DFT results

compound & symmetry & system & method & result \\
\hline
L10 FePt & P4/mmm, #123 & ε_[100] = +2%, uniaxial & DFT-HSE06 & minimum optical phonon frequency ω_min at the Γ point (imaginary modes negative) 161.4 cm⁻¹ \\
rhombohedral MgCdZn5Te7 & R3m, #160 & - & MACE-MPA-0 (machine-learned potential) & minimum optical phonon frequency ω_min at the Γ point (imaginary modes negative) 19.49 cm⁻¹ \\
Pt2AgZn & P4/mmm & at 6 GPa & DFT-PBEsol & minimum optical phonon frequency ω_min at the Γ point (imaginary modes negative) 79.58 cm⁻¹ \\
S & C2/m & - & r2SCAN+D3(BJ) & minimum optical phonon frequency ω_min at the Γ point (imaginary modes negative) -58.05 cm⁻¹ \\
rhombohedral VFeO3 & R3, #146 & - & DFT-PBEsol & minimum optical phonon frequency ω_min at the Γ point (imaginary modes negative) 121.0 cm⁻¹ \\
hexagonal RbCaCO3F & P-6m2, #187 & at the lattice parameters of RbSrCO3F & DFT-PBEsol & minimum optical phonon frequency ω_min at the Γ point (imaginary modes negative) -107.3 cm⁻¹; direction-averaged optical dielectric constant 2.432; long-wavelength index of refraction (isotropic average) 1.560; n_e − n_o -0.126 \\
monoclinic Ba2CuAgCd2S5 & Cm, #8 & biaxial ε_∥ = +0.75%, (001) plane & DFT-PBEsol & minimum optical phonon frequency ω_min at the Γ point (imaginary modes negative) 41.08 cm⁻¹ \\
tetragonal CaCuPtSi2 & I-4m2, #119 & biaxial ε_∥ = +1.2%, (001) plane & DFT-PBEsol & minimum optical phonon frequency ω_min at the Γ point (imaginary modes negative) 83.86 cm⁻¹ \\